Simulation summary

O_i near the Al₂O₃/Al₀.₂₅Ga₀.₇₅N(0001) interface, 0.5 Å into the Al0.25Ga0.75N from interface 1, the Ga face, (0001), of Al0.25Ga0.75N against Al2O3, bonded to 1 Al + 3 Ga at charge +2, bonded to 1 Al + 2 Ga at charge -2 by TASK (remark: one site in one model; a metastable level in HSE06; includes a wider rearrangement of the stack; its depth differs with its charge; the same calculation in HSE06 missed its lab check) => thermodynamic charge transition level ε(0/-1) referenced to the Al₀.₂₅Ga₀.₇₅N valence band maximum 2.44 eV
vacant Al site near the interface of Si₃N₄ on both polar faces of Al₀.₂₅Ga₀.₇₅N, 5.8 Å into the Al0.25Ga0.75N from interface 1, the metal face, (0001), of Al0.25Ga0.75N against Si3N4, at a site bonded to 4 N by r2SCAN (remark: one site in one model; a metastable level in HSE06; the defect moves or rebonds away from this site; the same calculation in HSE06 missed its lab check) => thermodynamic charge transition level ε(+3/+2) referenced to the Al₀.₂₅Ga₀.₇₅N valence band maximum 0.63 eV
N at the O site near the SiO₂-on-Al₀.₂₅Ga₀.₇₅N polar-face interfaces, 1.2 Å into the amorphous SiO2 from interface 2, the N face, (000-1), of Al0.25Ga0.75N against SiO2, at a site bonded to 2 Si by TASK (remark: one site in one model; a metastable level in HSE06; the same calculation in HSE06 missed its lab check) => thermodynamic charge transition level ε(0/-1) referenced to the Al₀.₂₅Ga₀.₇₅N valence band maximum 1.32 eV